Calculated properties

Q: What does RPBE on rescaled r2SCAN geometries give for the bound C–vacancy pair, with the vacancy on the Si site, in RhSi (rhodium silicide) [Pnma] (C coordinated by 5 Rh) (remark: not checked against measurements)?
A: The interstitial C–vacancy binding energy without zero-point correction (positive = attractive) is 1.85 eV and the energy released when the vacancy captures an interstitial C atom (positive if exothermic, with r²SCAN zero-point correction) is 1.90 eV.

Task: estimate the r2SCAN on r2SCAN+rVV10 geometries result for a B atom (in B2H6; bonded to 3 H, and to O of the surface) of reacted B2H6 (rearranged) on hydroxylated monoclinic HfO2(001), with 7.6 bridging OH per nm² (coverage 0.95 per nm²) (remark: other products may be lower).
Answer: ground-state q_Bader(B) 1.96 e, Q_Bader of B (final state, incl. core-hole charge) 0.58 e and adsorbate Bader electron gain in the core-hole state (overstates charge transfer) 0.43

Task: estimate the LAK on r2SCAN geometries result for a Ga atom (bonded to 4 O; to 5 O without the defect; 3.37 Å from the defect) at an O vacancy (charge +2; the missing O was bonded to 3 Ga; nearest metals Ga at 2.1 Å, Ga at 2.5 Å, Ga at 2.8 Å, Ga at 3.1 Å and Ga at 3.2 Å) in amorphous ternary oxide containing indium and gallium in a mole ratio of 1 to 5 (remark: such values missed their lab check; a learned potential made the glass; the sign means little, as η is near 1).
Answer: ⁷¹Ga QCC (C_Q) -18.1 MHz

Q: What does rev-vdW-DF2 give for N2 adsorbed on Ru(10-15) with a precoverage of 8.9 NH nm⁻² (A = 1.35 nm²) (remark: this method missed its lab check on clean surfaces)?
A: The adsorption energy, with more negative values meaning stronger binding is -0.19 eV and the weakening of adsorption relative to the clean surface (positive if weaker) is 0.86 eV.

Q: What does LAK on r2SCAN geometries give for an O atom (bonded to 2 Ga and 1 Zn; 3.23 Å from the defect) at interstitial H (charge +1; as a hydroxyl; nearest metals Ga at 2.4 Å, Zn at 2.6 Å, Ga at 2.7 Å, Zn at 2.9 Å and Ga at 3.1 Å) in amorphous Ga-Zn oxide (Ga:Zn = 1:1) (remark: such values missed their lab check; a learned potential made the glass)?
A: The electric quadrupole coupling constant C_Q of the O-17 nucleus is 4.50 MHz.

Task: estimate the r2SCAN on r2SCAN+rVV10 geometries result for a Cl atom (in Cl4Ta; bonded to Ta) of the adsorbed product of the step TaCl5 → TaCl4* + Cl* on adsorbate-free Cu (111) facet (surface concentration Γ = 1.14 nm⁻²) (remark: the product may have lower forms).
Answer: ground-state q_Bader(Cl) -0.53 e, Q_Bader of Cl (final state, incl. core-hole charge) 0.03 e and adsorbate Bader electron gain in the core-hole state (overstates charge transfer) 0.81

Task: estimate the optB88-vdW on rev-vdW-DF2 geometries result for an ordered monolayer of the phosphonic acid C8H19O3P (R-PO(OH)2 → RPO3* + H2, R = octyl) on Ag(111) (clean surface) (3.47 molecules per square nanometre, with 1 in the computational cell) (remark: not checked against measurements).
Answer: per-molecule reaction energy ΔEr (from the uncoated surface and gaseous reactant, ΔEr < 0 favorable) -0.92 eV

Q: What does TASK on r2SCAN+rVV10 geometries give for Sb-doped 2H-WSe2 (P63/mmc) with 2.08% of Se sites substituted (6.7×10²⁰ cm⁻³) (bulk layered structure, periodically repeated neutral impurities, r2SCAN+rVV10 lattice of the pure host, spin-orbit coupling not included) (remark: the same calculation in HSE06 missed its lab check; the sampled k-points may miss some valleys)?
A: The optical effective mass for the same hole doping modelled by a uniform neutralising background instead of dopants is 0.817 m_0 and the bare plasma energy of the undoped host with the same number of holes in jellium is 1.06 eV.

Q: What does r²SCAN give for an O atom (bonded to 3 In and 1 Zn; 3.80 Å from the defect) at an O vacancy with one H 2.5 Å away (charge -1; as H on metal; the missing O was bonded to 4 In; the metals nearest to the vacant site are In at 1.6 Å, In at 1.9 Å, In at 2.4 Å, In at 2.6 Å and Zn at 3.6 Å) in amorphous ternary oxide containing indium and zinc in a mole ratio of 2 to 1 (remark: not checked against measurements; a learned potential made the glass; it may ionize in a larger cell; metals trap two of the electrons, and in HSE06 such forms are almost never as stable as charge +1; without the cell's charged background, about 0.2 eV higher per unit of positive charge; with the core hole its sign may differ)?
A: The initial-state chemical shift of the O 1s binding energy from its mean in the defect-free film is 0.38 eV and the O 1s binding energy shift in the initial-state approximation, relative to the same atom without the defect is -0.12 eV.

Q: What does r²SCAN give for As on N's site next to Cd on Ga's site in wurtzite GaN [P63mc] (in its lowest form at each charge) (remark: not checked against measurements)?
A: The defect relaxation volume for q = 0 is 23.7 Å^3, the biaxial strain coefficient of the formation energy, (001) plane, tensile strain positive, charge state q = 0 is -398 meV/%, the dE_f/dε for uniaxial stress ∥ [100] (ε > 0 in tension, q = 0, min. over orientations) is -194 meV/% and the strain sensitivity of the defect formation energy under [100] uniaxial tensile stress, signed maximum over orientations (q = 0) is -105 meV/%.

Q: What does PBEsol on r2SCAN geometries give for Sb in solid solution in TaSi2 (tantalum silicide) [P6222] (element-rich limits at μi = μi(pure element) or where a vacancy formation energy reaches zero, other compounds neglected) (remark: the same calculation in r2SCAN missed its lab check)?
A: The Q (V_Si mechanism, equilibrium, Ta-rich, from the most stable site) is 2.00 eV and the activation energy for Si-vacancy-mediated diffusion at equilibrium under Si-rich conditions, referenced to the most stable site is 2.87 eV.

Q: What does rev-vdW-DF2 on r2SCAN+rVV10 geometries give for the reaction La-O + NH3 → La-NH2 + H-O of one molecule with one La-O bond in non-crystalline La2Hf2O7 (for cleavage of one typical La–O bond of length 2.55 Å, La center bound to 8 O, departing O bound to 1 Hf and 3 La, angles at O of 90°, 102° and 103° to the bond) (remark: the same calculation in r2SCAN+rVV10 missed its lab check on reaction energies; a learned potential made the glass; other bonds change too; the search is unsure in glasses with a metal; the energy may include a settling of the glass)?
A: The ΔE_rxn (vs. free molecule + empty glass, negative = favourable) is 1.38 eV.